DFT results

(100) Co8Rh surface [I4/mmm, No. 139], thickness t = 3.7 Å by PBEsol => mean distance to the nearest neighbour 2.328 Å, distance between the film's outermost nuclei 2.291 Å, shortest distance between two atoms 2.246 Å
(110) Zn4IrY5 surface [P4/mmm, No. 123], thickness t = 9.9 Å by HSE06 => theoretical band gap 0.00 eV
ordered In0.4Al0.6P [I-4m2, No. 119], Sn-on-P substitution (Sn_P) (next to 4 In), 1 in every 25 substituted by r²SCAN => substitution energy 2.42 eV
CdCu2GeSe2Te2 [C2, No. 5], Fe-on-Ge substitution (Fe_Ge), 1 in every 4 substituted by EV93 => net spin moment of the cell 3.995 μB, largest spin moment on one atom 3.314 μB
(110) ZnPd2Ta surface [P4/mmm, No. 123], thickness t = 4.0 Å by r2SCAN+SOC => density of states within about 0.2 eV of the Fermi level 0.745 states/eV per atom
MgB2F8 [C2/m, No. 12], 2D sheet, 1 ML by rVV10 => electron affinity 2.67 eV
MoWVSe6 [Cm] by vdW-DF-C09 (remark: doubtful: it includes the strain energy of another functional's geometry) => energy of mixing from Mo2VSe6 and W2VSe6 in the Cm structure -2.128 meV/atom
MgNi2AsO6 [R3] by r2SCAN+rVV10 => density of states within about 0.4 eV of the Fermi level 0.223 states/eV per atom, spin polarisation near the Fermi level 99.71 %, largest spin moment on one atom 1.467 μB
Ga2In3Ba3 [P6_3/mmc, No. 194], neutral In-on-Ga antisite (In_Ga), 32-atom supercell, elemental reference states by vdW-DF (remark: doubtful: it includes the strain energy of another functional's geometry) => formation energy 0.17 eV
(110) Cu5YLa4 surface [P4/mmm, No. 123], thickness t = 7.5 Å by HSEsol => density of states within about 0.2 eV of the Fermi level 0.704 states/eV per atom
ordered Zr0.625Ti0.375N [Cmm2, No. 35], Hf-on-Zr substitution (Hf_Zr) (site 1 of 4), 1 in every 10 substituted by optPBE-vdW => density of states within about 0.4 eV of the Fermi level 0.392 states/eV per atom
(10-10) PtCoF6 surface [R-3, No. 148], thickness t = 5.8 Å by PBEsol => surface energy 0.46 J/m²
(110) NbTi2C2N surface [I4mm, No. 107], thickness t = 13.0 Å by r2SCAN+rVV10 => theoretical band gap 0.00 eV
(100) Hf5C4N surface [C2/m, No. 12], thickness t = 14.1 Å by BEEF-vdW (remark: doubtful: it includes the strain energy of another functional's geometry) => surface energy 4.12 J/m²
Ga2Mg2S2Se3 [P-3m1, No. 164], 2D sheet, thickness of 2 layers by HSE06+D3 => electron affinity 3.67 eV
Sn2CuZnO6 [R3, No. 146] by PBEsol => volume 11.4 Å³ per atom